Computed values

Crystal & System & Theory & Remark & Result \\
\hline
α-quartz SiO$_{2}$ & B$_{\mathrm{Si}}$-V$_{\mathrm{O}}$ associate, charge +1, C1 symmetry, local vibrational mode: the 3rd highest of 4, in a phonon gap & HSE06 at r²SCAN's lattice & its lab check passed, but had no case like this & harmonic vibrational frequency 939 cm-1 \\
Si & B$_{\mathrm{Si}}$, charge -1, Td symmetry, local vibrational mode: the only one, 3-fold degenerate & HSE06 at r²SCAN's lattice & - & harmonic mode frequency ω (64-site supercell, Brillouin zone sampled at one point) 629 cm-1 \\